First-principles data

* Ca2YAuO6 (Fm-3m): MACE-MPA-0 (machine-learned potential) (remark: without LO-TO splitting) highest optical phonon frequency at Γ 764 cm-1
* TiRh4 (I4/m): PET-MAD-S 1.6 (machine-learned potential) isotropic shear modulus μ (Hill approximation) 102.7 GPa, E_VRH 265.0 GPa, single-crystal elastic constant C11 323.2 GPa, single-crystal elastic constant C12 144.2 GPa, single-crystal elastic constant C13 166.8 GPa, single-crystal elastic constant C33 295.2 GPa
* ZrPd2Ga (Fm-3m): r²SCAN atomic volume 16.5 Å³/atom
* TiTaMnNi (F-43m), -0.5% biaxial strain parallel to (001): r2SCAN+SOC D(E) averaged from about 0.2 eV below to about 0.2 eV above EF 1.074 states/eV per atom, mean carrier speed at the Fermi energy 2.770 10⁵ m/s, E_strain 0.518 meV atom⁻¹, avg. in-plane stress (+ = tension) -1.253 GPa